monoclinic In8P3As5 (Pm) (Pm order with 42% unlike pairs) was studied in SevenNet-0 (machine-learned potential), where its energy per atom referenced to the Amm2-ordered phase with 42% unlike pairs equals 0.265 meV atom⁻¹.